| Crystal | Symmetry | System | Method | Mean distance to the nearest neighbour [Å] | Distance between the film's outermost nuclei [Å] | Shortest distance between two atoms [Å] |
|---|---|---|---|---|---|---|
| ZnSnAsP | Cc | (010) surface, 12.2 Å film | r2SCAN meta-GGA | 2.421 | 10.64 | 2.322 |